First-principles data

Calculations on rutile hafnium oxide with revPBE (remark: doubtful: it includes the strain energy of another functional's geometry) yield an energy of formation of -3.25 eV/atom. In the lab, HfO2 (phase not stated) shows a formation enthalpy of -271.5 kcal/mol (298 K).
Calculations on A15 Mo3Pt with PET-OMAD-S (machine-learned potential) yield an energy of formation of -0.12 eV/atom.
With vdW-DF-cx, we obtain for hexagonal Hg1 Mg1 Na2 in P6_3/mmc, hexagonal an energy of formation of -0.19 eV/atom.
With DFT (PBE), we obtain for orthorhombic Bi1 Fe5 Na2 in Cmcm, orthorhombic an energy of formation of 0.49 eV/atom.
Calculations on rhombohedral Al2 O6 Sr1 Zr1 in R32, rhombohedral with DFT-LDA (remark: doubtful: it includes the strain energy of another functional's geometry) yield an energy of formation of -3.40 eV/atom.
With MACE-MPA-0 (machine-learned potential), we obtain for cubic Na1 O6 Y1 Zr2 in Fm-3m, cubic an energy of formation of -3.00 eV/atom.
With rev-vdW-DF2, we obtain for monoclinic Br2 Se1 Si1 in C2/m, monoclinic an energy of formation of -0.24 eV/atom.
Calculations on tetragonal Al1 Bi2 O6 Ti1 in P4/mmm, tetragonal with DFT (PBE) yield an energy of formation of -2.00 eV/atom.